First-principles data

amorphous multicomponent oxide with In, Ga and Zn cations in a mole ratio of 4:2:3, 24 Zn atoms, pristine structure from quench run 5
functional: r²SCAN with semicore states
remark: such values missed their lab check; a learned potential made the glass
mean abs(C_Q) of Zn-67 over all sites: 21.5 MHz
mean absolute value of C_Q (e²qQ/h) for ⁶⁷Zn in the 19 ZnO4 polyhedra: 21.9 MHz
mean absolute value of C_Q (e²qQ/h) for ⁶⁷Zn in the 5 ZnO5 polyhedra: 19.8 MHz

Si-Si scission by OH⁻(aq) (Si model cluster: Si(SiH3)3-SiH3), extra explicit H2O: 3, etchant: 1 mol/L, pathway: direct, no adduct
functional: ωB97M-V/SMD//B3LYP-D4
remark: this method missed its lab check
reactant-complex free energy at 25 °C, referenced to the free reactants: 34.2 kJ/mol
relative Gibbs free energy of transition state 1 at 25 °C (Si–O bond making, Si–Si bond breaking and H transfer, separated reactants = 0): 65.4 kJ/mol
Gibbs free energy change from the separated reactants to the bond-cleaved intermediate bearing a new group on the central atom at 25 °C: 40.4 kJ/mol
ΔG(separated reactants → TS2) at 25 °C (H transfer): 57.7 kJ/mol
G(product complex) − G(separated reactants) at 25 °C: -52.9 kJ/mol

tetragonal (P42/nmc) HfO2 with Zr on 50% of the cation sites, with the dopants filling adjacent cation planes in turn, normal to the polar phase's c axis, stress-free, Hf16Zr16O64 cell
functional: r2SCAN meta-GGA
remark: the same calculation in r2SCAN+rVV10 missed its lab check; functionals disagree widely
one third of the trace of the static dielectric tensor at fixed strain: 77.5
smallest principal component of the clamped static dielectric tensor: 17.4
middle principal static relative permittivity at fixed strain: 104.5
largest principal static εr at constant strain: 110.7

dissociation of adsorbed RuO into adsorbed Ru and O on Ru(10-11)
functional: harmonic transition-state theory on r²SCAN+rVV10//rev-vdW-DF2
remark: the same calculation in rev-vdW-DF2 missed its lab check on barriers
log10 of the forward rate coefficient in s⁻¹ at 200 °C: 10.4
log10 of the forward rate coefficient in s⁻¹ at 300 °C: 10.9
log10 of the forward rate coefficient in s⁻¹ at 400 °C: 11.2
lg(k_rev/s⁻¹) at 300 °C, site-normalised, unit coverages: 8.5

atomic F adsorbed on Si-terminated ZrSi2(021) (axes c < a < b)
functional: RPBE//rev-vdW-DF2
remark: the same calculation in rev-vdW-DF2 missed its lab check
adsorption energy E_ads (negative = bound): -4.86 eV
formation energy relative to HF(g) and H2(g): -1.18 eV

subsurface O interstitial at the Si-terminated CoSi2(111) surface, O in its lowest-energy position at depths up to 2.58 Å, 2.0 atoms nm⁻²
functional: BEEF-vdW on rescaled rev-vdW-DF2 geometries
remark: the same calculation in rev-vdW-DF2 missed its lab check on pure metals; the thin clean slab is slightly more stable with its upper planes slid
absorption energy (O referenced to gas-phase H2O − H2, negative = exothermic): 1.44 eV
ΔE relative to on-surface O: 1.52 eV

interstitial Cl in amorphous InGaZnO4 of low density (4.75 g/cm³), at a site where it rests at charge -1 as a chloride ion, with Cl bonded to Zn at 2.60 Å, In at 2.65 Å, Fermi level at the conduction band minimum, against ½Cl2
functional: HSE06 hybrid DFT
remark: a learned potential made the glass; not checked against measurements; one site in one model
formation energy of the defect in the -1 charge state: -1.35 eV

unsupported (010) nanosheet comprising 6 cationic layers of m-Hf0.5Zr0.5O2 (P21/c), Hf and Zr on alternating planes, each surface covered with 1 H2O per 27 Å² cell
functional: r²SCAN on r²SCAN+rVV10 geometries
remark: the same calculation in r2SCAN+rVV10 missed its lab check
surface energy per unit area (mean of both faces, relative to the crystal and free H2O at 0 K): 0.6 J m⁻²
adsorption energy per H2O relative to the bare film (negative if favorable): -1.352 eV